Computed values

Compound & Symmetry & Case & Theory & Remark & Result \\
\hline
shorted thin-film capacitor of wurtzite-structured Al0.67Sc0.33N(0001) with Ti-terminated TiN(111) as top and bottom electrodes & - & 8 cation planes thick, ordered alloy with zigzag chains of the rarer cation, rock-salt TiN strained to fit the film, abrupt single-domain model, with 1/3 H added for each outermost cation at its top interface, polarized away from the top interface & PBEsol on r2SCAN+rVV10 geometries & not checked against measurements; the electrode is strained by up to 5.6%; includes any change in the interface's reconstruction & uncorrected ΔE_H vs. stoichiometric interface and H2 (0 K) -0.32 eV per H added \\
ruthenium aluminide & Pm-3m, cubic & randomly distributed substitutional Zr on Al sites, 2.8 defects per 100 lattice sites, i.e. 6% of the Al sublattice & GGA-PBEsol & - & atomic RMSD from ideal lattice sites 0.04 Å; largest principal strain against the perfect crystal at equal volume, in any cell, uncertain by up to 2 points 0.2 % \\
zinc orthostannate & P4122, tetragonal & boron dopant on a tin site & r2SCAN with HSE06 band edges & not converged with the cell's size; a charge may not be stable; the carriers may be the host's own; the host's gap may be too narrow; the carriers probably lie mostly on the host's atoms; this method missed its lab check & trap level E_t − E_v (+3/+2) 0.11 eV; trap depth E_c − E_t (+3/+2) 3.16 eV \\
InF3(01-12) facet & - & ligand transfer F* + SiCl(CH3)3 → Cl* + SiF(CH3)3, which hands Cl to a top In atom (originally bonded to 6 F), 1.17 nm² supercell & HSE06-D3(BJ)//r2SCAN+rVV10 & not checked against measurements & E_ads before reaction (negative = bound) -0.44 eV; overall reaction energy, separated reactants to separated products -0.74 eV; reaction energy before product desorption, relative to the separated reactants -1.31 eV; energy change on desorption of the gaseous product 0.57 eV \\
unsupported monoclinic θ-Al2O3(001) film (C2/m, 6 cation layers) & - & -2% biaxially strained bare slab, indexed to a 11.8 × 2.9 × 5.6 Å cell & HSE06 on r2SCAN+rVV10 geometries & not checked against measurements; the k-mesh can miss a band edge & ionization energy averaged over both surfaces 9.58 eV; E_ea averaged over the two sides 4.50 eV \\
(111) face of bare nickel & - & ordered monolayer of the phosphonic acid C12H27O3P (R-PO(OH)2 → RPO3* + H2, R = dodecyl), Γ = 3.21 molecules nm⁻², 1/cell & BEEF-vdW on rev-vdW-DF2 geometries & not checked against measurements & SAM formation energy per molecule vs the unfunctionalized surface and gas-phase precursor (negative if exothermic) -1.05 eV; work function Φ of the uncoated substrate 5.28 eV \\
zero-bias (short-circuit) capacitor with Rh(110) contacts on both sides of a P21/c Hf0.5Zr0.5O2(001) layer & - & 8 cation planes thick, ordered alloy, clamped to the polar phase's lattice, twofold axis a along the polar phase's long axis, fcc Rh strained to fit the film, abrupt single-domain model, planes counted from an interface, mean of both sides & r2SCAN+rVV10 & not checked against measurements & average Bader charge of the cations in cation plane 1 2.51 e; average Bader charge of the cations in cation plane 2 2.66 e; average Bader charge of the cations in cation plane 3 2.66 e; average Bader charge of the cations in cation plane 4 2.66 e \\
amorphous HfO2 with a surface OH density of 6.7 nm⁻² & - & N atom (in C4H13HfN2O; bonded to 2 C and Hf, and to Hf of the surface) of the adsorbed product of the step O-Hf(NMe2)3* + H2O → O-Hf(NMe2)2(OH)* + HNMe2 (earlier: Hf(NMe2)4 binds at O-H and loses NMe2 as HNMe2), θ = 0.84 nm⁻² & r2SCAN ΔSCF on r2SCAN+rVV10 geometries & its lab check passed, but had no case like this; one small patch, and a learned potential made the glass; the product may have lower forms & N 1s binding energy (referenced to the vacuum level of the adsorbate-free surface, calibrated to one measured line) 402.52 eV \\
the aqueous half-reaction [As(C2O4)(OH)4]⁻ + 2 H⁺ + 2 e⁻ ⇌ [As(C2O4)(OH)2]⁻ + 2 H2O & - & ligand, in any protonation state: oxalate & r2SCAN-D4/SMD//B3LYP-D4 with 12 explicit outer waters & the method's mean absolute error on like measurements is 0.30 V & standard reduction potential vs. SHE 0.41 V \\
SiO2/Al0.25Ga0.75N structure with polar interfaces & - & Ga atom (bonded to 3 N at 1.90 to 1.96 Å and 1 F at 1.99 Å; bonded to the added F; 0.9 Å into the Al0.25Ga0.75N from the interface at the metal face (0001) of Al0.25Ga0.75N) at a Ga dangling bond (backed by three N) with added F (charge 0; 0.2 Å into the Al0.25Ga0.75N from the interface at the metal face (0001) of Al0.25Ga0.75N) in a stack & r2SCAN ΔSCF on HSE06 geometries & atoms' shifts narrowly missed their lab check; one small model of the interface & Ga 2p binding energy shift referenced to the average in the interior of defect-free Al0.25Ga0.75N 0.64 eV \\
2H-tungsten diselenide & - & tungsten monovacancy, net spin moment: 2 μB for charge 0, 3 μB for charge -1, metastable defect configuration for charge 0 & HSE & the spin is unsure; such values missed their lab check & full width at half maximum of the emission band at 0 K for hole capture at charge -1 0.05 eV \\
reactant complex of the gas-phase addition Nb((CH3)3CN)(N(CH3)2)3 + BH3 → NbH(BH2NC(CH3)3)(N(CH3)2)3 & - & S = 0 & r2SCAN-D4//ωB97X-D3(BJ) & not checked against measurements & enthalpy relative to the separated reactants at 298 K -197.8 kJ/mol \\
dissociative ionization of gaseous Cr(CO)4(PF3) to Cr(CO)4⁺ + PF3 + 2e⁻ by electron impact & - & - & ωB97M-V//ωB97X-D3(BJ) & not checked against measurements; far from the other functionals; a ground state's spin is unsure & 0 K thermochemical threshold energy 7.75 eV \\
rutile TiO2 & P42/mnm & Ni on Ti's site, charge -2, spin 1, about D2h symmetry, nucleus: O with 3 Ti at 1.94 to 1.97 Å, 4.53 Å from the atom with the most spin, mean of 2 alike & r2SCAN on HSE06 geometries & - & quadrupolar coupling constant χ of oxygen-17 1.30 MHz; Voronoi atomic spin population ρ 0.002 electrons \\
MoCl4···H2O2 precursor complex on the gas-phase protolysis pathway to Mo(OOH)Cl3 + HCl & - & triplet state & ωB97X-D3(BJ) & - & entropy change from the isolated reactants at 298 K and 1 bar -149.0 J/(mol K); sum of Hirshfeld charges on the atoms of the first reactant -0.12 e; integrated spin density on the atoms of reactant 1 1.97 \\
interstitial hydrogen in amorphous indium gallium oxide (In:Ga = 1:2) & - & - & HSE & a learned potential made the glass; the activation energy is too high, to judge by measurements & std. dev. over samples of the long-range hopping barrier from the deepest site, charge +1 0.18 eV \\
layer of atomically adsorbed H on the CoSi2(110) face terminated by both Co and Si & - & 9.9 × 10¹⁴ H atoms/cm² & BEEF-vdW on rescaled rev-vdW-DF2 geometries & the same calculation in rev-vdW-DF2 missed its lab check on pure metals; metastable, as a structure with another adatom moved lies lower & E_ads per H atom (reference ½ H2 gas, exothermic < 0) -0.16 eV \\
MgZnO2:Nb (space group Pmc2₁) with Nb substituting 12.5% of Mg, [Nb_Mg] = 2.6×10²¹ cm⁻³ & - & ordered alloy, periodic dopants in charge state q = 0, undoped lattice parameters from r2SCAN, w/o SOC & r²SCAN & not checked against measurements & band velocity renormalization v/v_undoped at the Fermi surface (corrected for Brillouin-zone folding) 0.97; fraction of spectral weight remaining in the unfolded band at the Fermi surface (FS) 95 %; Nb contribution to the band at the Fermi level 3.0 %; wavefunction weight of the undoped band on the replaced atom at k_F 1.0 % \\
am-Ga2O3 & - & O atom (bonded to 3 Ga; 3.44 Å from the defect) (the higher in coupling of 2 such) at an O vacancy (charge +2; the missing O was bonded to 3 Ga; nearest metals Ga at 2.1 Å, Ga at 2.2 Å, Ga at 3.0 Å, Ga at 3.1 Å and Ga at 3.3 Å) & r²SCAN & such values missed their lab check; a learned potential made the glass & ¹⁷O C_Q 5.18 MHz; EFG tensor asymmetry 0.49 \\
SiO2 on Si0.5Ge0.5(001) strained to Si & - & Si dangling bond (backed by two Si and one Ge, a model of the Pb1 centre) near the interface, 1.0 Å into the Si0.5Ge0.5 from interface 1, total charge -1, reaction: Si-H + H in a bond of the channel → bare Si + H2 & HSE & one path at one site in one model; the bonds that change differ from those named; the products have a lower arrangement; this method missed its lab check & reverse reaction barrier 1.08 eV; E_FS − E_IS 0.17 eV \\
GaEt3 adsorbed on fluorinated rutile SnO2(110), with 4.7 terminal F and 4.7 bridging F per nm² & - & coverage 0.78 per nm², reacted: split into GaC4H10 (on F) and C2H5 (on F), 1 Ga-C bond opened & rev-vdW-DF2//r2SCAN+rVV10 & not checked against measurements; electrons probably enter the slab's conduction band, so it's sensitive to the cell and method; depends on the slab's thickness; other products may be lower & energy of reactive adsorption from the gas phase, negative for exothermic adsorption -3.22 eV \\
La atom occupying an Ti site in amorphous TiSi & - & unweighted average over sites & r²SCAN & not checked against measurements; a learned potential made the glass; some hops differ from the host atom's; sites were chosen for an easy hop of the host's atom & binding energy with an adjacent titanium vacancy, positive when binding is favorable 0.96 eV \\
α-cristobalite SiO2(101) with a single-silanol density of 4.9 nm⁻² & - & band of the O-H stretch of OH bonded to Si (one mode per cell) at the reacting site before the step O-MoOCl3* + H → O-MoOCl2* + HCl (earlier: MoOCl4 binds at O-H and loses Cl as HCl), 1.6 nm² surface cell & r2SCAN+rVV10 & such values missed their lab check in r2SCAN+rVV10 & harmonic normal-mode frequency 3810 cm-1; anharmonic wavenumber estimated from a Morse potential 3624 cm-1; harmonic frequency with H replaced by D 2775 cm-1 \\
Nb4N3 & I4/mmm, tetragonal & yttrium diffusion by exchange with a vacancy, substitutional on the Nb site, paired with V_Nb & PBEsol on r2SCAN geometries & the same calculation in r2SCAN missed its lab check & E_a for diffusion at constant c_v 3.86 eV \\